orthorhombic K3SbSeS3 [Cmc21, No. 36]
functional: r²SCAN
net spin moment: 0.00 μB per atom

monoclinic RbTaO3 [C2/m]
functional: r²SCAN
net spin moment: 0.00 μB per atom

triclinic In24GaAl7N32 (-111) [P1, No. 1]
functional: r²SCAN
surface energy γ: 1.49 J m-2

HfNbNi6 [P-6m2], (0001) surface
functional: RPBE
RPBE adsorption energy of H: -0.51 eV
RPBE adsorption energy of S: -2.139 eV
RPBE adsorption energy difference E_ads(H) − E_ads(S): 1.63 eV

tetragonal Ba3CoO5 [I4/mcm, No. 140]
functional: HSE
calculated electronic band gap: 2.16 eV

cubic NiBe (110) [Pm-3m, No. 221]
functional: the study of adsorption in the RPA (on RPBE's orbitals and structures)
RPA site-preference energy of CO (top minus best other site): -0.14 eV
RPA site energy difference for adsorbed H (atop minus most favorable other site): 0.30 eV

tetragonal Ag2HgSnTe4 (101) [I-4, No. 82]
functional: the study of adsorption in HSE06+D4 (starting from r²SCAN+rVV10's structures)
remark: on one of two sides that nearly tie
HSE06-D4 Ead of S: 0.69 eV

Ba7ZrTa8O16N8 [Pm]
functional: r²SCAN
volumetric mass density: 8.59 g/cm³
ΔE vs. competing phases: 140 meV atom⁻¹
atomization energy per atom: 6.72 eV per atom
total DOS at the Fermi energy: 0.16 per eV per atom

tetragonal In5Bi3 (114) [I4/mcm, No. 140]
functional: RPBE
WF: 3.91 eV

InV2O6 [C2/m]
functional: HSE
net spin moment: 0.00 μB per atom

monoclinic Ti6CN2 [C2/m, No. 12]
functional: r²SCAN
volume per atom: 12.6 Å3/atom

10H-ZnS
functional: r²SCAN
calculated electronic band gap: 2.71 eV
experiment: ZnS (phase not stated): band gap 3.54 eV (298 K)